{"compound": "4H-SiC", "system": "complex of a Mg substitutional on Si and a Ti substitutional on Si, 4H host, defect of charge -2 at the Si site having 4 C atoms between 1.88 and 1.89 Å away", "method": "DFT-r2SCAN", "remark": "such values missed their lab check", "initial-state C 1s binding-energy shift from the perfect crystal (one atom 1.3 Å from the defect's centre) [eV]": -1.95, "initial-state C 1s binding-energy shift from the perfect crystal (one atom 2.5 Å from the defect's centre, the lower in value of 2 sorts there) [eV]": -1.17, "initial-state C 1s binding-energy shift from the perfect crystal (one atom 2.5 Å from the defect's centre, the higher in value of 2 sorts there) [eV]": -1.09, "initial-state C 1s binding-energy shift from the perfect crystal (one atom 2.6 Å from the defect's centre, the lower in value of 2 sorts there) [eV]": -1.97, "initial-state C 1s binding-energy shift from the perfect crystal (one atom 2.6 Å from the defect's centre, the higher in value of 2 sorts there) [eV]": -1.87, "initial-state Si 2p binding-energy shift from the perfect crystal (one atom 2.7 Å from the defect's centre, the lower in value of 2 sorts there) [eV]": -1.00}
{"compound": "the reaction RhO(Cp)* → RhO* + (Cp)* on Rh(100)", "method": "rev-vdW-DF2", "remark": "this method missed its lab check; a bond is so stretched that an adsorbate may be little more than its pieces", "activation barrier from the adsorbed reactant [eV]": 0.65}
{"compound": "MgO", "space_group": "Fm-3m", "system": "Al on Mg's site next to Ti on Mg's site, charge +1, spin 1, about C2v symmetry, nucleus: O with 5 Mg at 2.08 to 2.12 Å and 1 Ti at 2.14 Å, 2.14 Å from the atom with the most spin, mean of 2 alike", "method": "DD-PBE0 on HSE06 geometries", "remark": "the sign means little, as η is near 1", "quadrupole coupling eQVzz/h of ¹⁷O [MHz]": -0.53}
{"compound": "GaAs", "system": "complex of a Ga-on-As antisite defect and a Mg substitutional on Ga, global-minimum configuration found for each charge state", "method": "DD-r2SCAN", "relaxation volume (charge +3, Fermi level at the valence band top) [Å³]": 22.6, "relaxation volume (charge +3, Fermi level at the conduction band bottom) [Å³]": 77.4, "slope of the formation energy with tensile biaxial strain in the (001) plane (charge +3, Fermi level at the valence band top) [meV/%]": -121, "slope of the formation energy with tensile strain under uniaxial stress along [110] (charge +3, Fermi level at the valence band top, minimum over orientations) [meV/%]": -60, "slope of the formation energy with tensile strain under uniaxial stress along [110] (charge +3, Fermi level at the valence band top, maximum over orientations) [meV/%]": -59}
{"compound": "amorphous InZnO_x (In/Zn = 2/1)", "system": "Zn atom (bonded to 5 O; to 4 O without the defect; 2.69 Å from the defect) at interstitial H (charge -1; as a hydroxyl; nearest metals Zn at 2.4 Å, Zn at 2.7 Å, Zn at 2.7 Å, In at 2.8 Å and In at 2.9 Å)", "method": "HSE06 on r2SCAN geometries", "remark": "such values missed their lab check; a learned potential made the glass; it may ionize in a larger cell; metals trap two of the electrons, and in HSE06 such forms are almost never as stable as charge +1; includes a lasting rearrangement of the glass", "quadrupole coupling C_Q of ⁶⁷Zn [MHz]": 9.0}
{"compound": "amorphous GaZnO_x (Ga/Zn = 1/2)", "system": "H on metal at interstitial H (charge -1)", "method": "HSE06 on r2SCAN geometries", "remark": "such values missed their lab check, which had only other elements; a learned potential made the glass; some sites include a lasting rearrangement of the glass; most sites probably have a lower form", "size of the quadrupole coupling C_Q of ²H (mean over 29 sites) [MHz]": 0.066, "size of the quadrupole coupling C_Q of ²H (lowest of 29 sites) [MHz]": 0.041, "size of the quadrupole coupling C_Q of ²H (highest of 29 sites) [MHz]": 0.085, "scatter (1σ) of the size of the quadrupole coupling C_Q of ²H (over 29 sites) [MHz]": 0.013, "size of the quadrupole coupling C_Q of ²H (mean over the 3 sites where it's bonded to 1 Ga) [MHz]": 0.077, "size of the quadrupole coupling C_Q of ²H (mean over the 7 sites where it's bonded to 1 Ga and 1 Zn) [MHz]": 0.071}
{"compound": "HfO2", "space_group": "Pca2_1, #29", "system": "Sc substitutional on Hf, charge 0, spin 1/2, about C1 symmetry, nucleus: Sc with 7 O at 2.11 to 2.31 Å, part of the defect, 2.16 Å from the atom with the most spin", "method": "DD-PBE0 on HSE06 geometries", "remark": "not checked against measurements; a lower, rearranged state exists; the electron may be partly the host's own", "quadrupole coupling eQVzz/h of ⁴⁵Sc [MHz]": 9.56}
{"compound": "clean diamond(100)-(2×1) surface with symmetric dimers", "system": "surface C atom (bonded to 3 C, and to O of the adsorbate; 0.1 Å above the adsorbate-free surface's top heavy atom) beside reacted H2O (split into OH (on C) and H (on C)), θ = 0.99 nm⁻²", "method": "HSE06 ΔSCF on r2SCAN+rVV10 geometries", "remark": "other products may be lower", "core-level C 1s binding energy (from the vacuum level of the adsorbate-free surface, calibrated to one measured line) [eV]": 292.05, "core-level C 1s binding-energy shift (relative to the substrate's own line) [eV]": 1.05}